DFT results

Crystal, System, Method, Remark, "Energy change on reaction, starting from the free gas and the gas-free glass (negative when favoured) [eV]"
methylated silica glass (SiCOH) with three Si atoms for every two methyl groups (simulation cell Si₂₇C₁₈O₄₅H₅₄), "reaction Si-O + H2O → Si-OH + H-O of one molecule with one Si-O bond, one bond selected for low E_TS, r = 1.61 Å, CN(attacked Si) = 4 O, CN(leaving O) = 2 Si, θ(Si–O–Si) = 133°", r²SCAN on r²SCAN+rVV10 geometries, the same calculation in r2SCAN+rVV10 missed its lab check on reaction energies; the glass is a bond-switching model, 0.01